DFT results

Compound, Symmetry, System, Functional, Remark, Result
SnAuPd2, "P4/mmm, No. 123", "V_{Au}⁰, 32-atom cell", GGA-PBEsol, -, density of electronic states g(E) within roughly 0.4 eV on either side of the Fermi level 0.475 states/eV per atom
Au3Cu2, R-3m, "Pt substituting for Au (next to 9 Au and 3 Cu), 1 in 21", r²SCAN, -, a 2.855 Å; c-axis lattice parameter 32.60 Å; average of the 12 shortest interatomic distances from the doping site 2.813 Å; relative change in volume per atom -0.496 %
LaOAt, P4/nmm, -, HSE06+D3, -, calculated E_gap 4.2 eV
InCa4Sb, "P4/mmm, No. 123", "V_{In}⁰, 24-atom cell, from the pure elements", GGA-PBEsol, -, ΔE_f 2.3 eV
ZnAu3Y4, "P4/mmm, No. 123", "Au_{Zn}⁰, 32-atom cell, from the pure elements", LDA, doubtful: it includes the strain energy of another functional's geometry, ΔE_f -1.1 eV
Ga2MoNb2, "P4/mbm, No. 127", "Nb_{Ga}⁰, 30-atom cell", GGA-PBEsol, -, density of electronic states g(E) within roughly 0.4 eV on either side of the Fermi level 0.531 states/eV per atom
BeHgS2, R3m, "(11-20) surface, 7.5 Å film", r²SCAN, -, specific surface energy 0.1 J m-2
ZnTiZr4, "Cmmm, No. 65", -, GGA-PBEsol, without LO-TO splitting, highest optical phonon frequency at Γ 221 1/cm
SiSn, "Fmmm, No. 69", "Sn_{Si}⁰, 48-atom cell, Si-rich", LDA, doubtful: it includes the strain energy of another functional's geometry, ΔE_f -0.7 eV
WTa10, "C2/m, No. 12", "(001) slab, 12.3 Å film", BEEF-vdW, -, workfunction 4.2 eV
Cr2MoW3, "P4/mmm, No. 123", -, MACE-MPA-0 (machine-learned potential), -, formation energy per atom 0.0 eV per atom
AuPdV, "I4mm, No. 107", "(110) slab, 3.9 Å film", PBEsol+SOC, doubtful, magnetic moment per atom 0.5 μB per atom
Ni5Si, "P-62m, No. 189", "Mn_{Ni} (next to 9 Ni and 3 Si), 1 in 30", GGA-PBEsol, -, a 4.252 Å; c-axis lattice parameter 3.988 Å; average of the 12 shortest interatomic distances from the doping site 2.460 Å; relative change in volume per atom 0.597 %
YRe4Si2, P42/mnm, "(001) surface, 6.2 Å film", HSE12s, -, workfunction 4.7 eV
KLaTi2O6, P4/mmm, "Hf substituting for Ti, 1 in 8", HSE, -, calculated largest spacing between adjacent energy levels near the Fermi level 3.362 eV; calculated highest occupied to lowest unoccupied eigenvalue gap 3.362 eV
OsKOBr4, "C2/m, No. 12", -, r2SCAN+D3(BJ), -, mean atomic volume 26 Å³ per atom
Nb2SC MAX phase, -, "Se_{S}, 1 in 8", PET-OMAD-S (machine-learned potential), -, ΔE_sub 0.7 eV
Sn2ZrHf5Ge, "Amm2, No. 38", -, r²SCAN, -, density of electronic states g(E) within roughly 0.4 eV on either side of the Fermi level 0.413 states/eV per atom; ΔH_mix relative to Hf6Sn2Ge (P-62m) and Zr6Sn2Ge (P-62m) 15.55 meV per atom
Sr2Ba2O3, "Cmm2, No. 35", -, GGA-PBEsol, doubtful: the gap is so narrow that the bands may be inverted, electron effective mass 0.27 m0
ZrSeHI, "R3m, No. 160", "two-dimensional structure, 1 layer", LDA, doubtful, ionisation energy 4.4 eV
NbTa8, "I4/mmm, No. 139", "(110) slab, 20.9 Å film", MACE-MPA-0 (machine-learned potential), -, specific surface energy 2.2 J m-2
Sn3Ca9O2, "P-3m1, No. 164", "In_{Sn} (site 2 of 2), 1 in 6", HSE, doubtful: it includes the strain energy of another functional's geometry, ΔE_sub 1.2 eV
A15-type V3Ge, -, "Mn_{Ge}, 1 in 8", HSE, -, density of electronic states g(E) within roughly 0.4 eV on either side of the Fermi level 0.807 states/eV per atom
ScLiSi2O6 pyroxene, "C2/c, No. 15", "(001) slab, 10.1 Å film", GGA-PBEsol, -, electron affinity (EA) 3.0 eV
In2B4SbAs5, Cm, -, GGA-PBEsol, -, density of electronic states g(E) within roughly 0.4 eV on either side of the Fermi level 0.286 states/eV per atom
tetragonal MoBaO4, -, "Si_{O}, 1 in 16", HSE, -, ΔE_sub 7.0 eV
AlCo5, "P-62m, No. 189", "(10-10) slab, 11.2 Å film", r²SCAN, -, calculated E_gap 0.0 eV
VZr2Te4, "C2/m, No. 12", "(110) slab, 11.2 Å film", r²SCAN, -, workfunction 4.5 eV
Cu4Ca2GeAs3, "P-4m2, No. 115", -, r²SCAN, -, density of electronic states g(E) within roughly 0.4 eV on either side of the Fermi level 0.272 states/eV per atom
Zr4I4BrCl3, "P1, No. 1", -, rVV10, -, mean atomic volume 29 Å³ per atom
Pt3Sc2Ca, "P4/mmm, No. 123", -, r²SCAN, -, a 3.316 Å; c-axis lattice parameter 10.28 Å; theoretical density 10.50 g/cm³; average distance from each atom to its closest neighbor 2.832 Å; shortest interatomic distance d_min 2.753 Å
Ru2YbSi2, "I4/mmm, No. 139", "(100) slab, 8.3 Å film", BEEF-vdW, -, workfunction 4.5 eV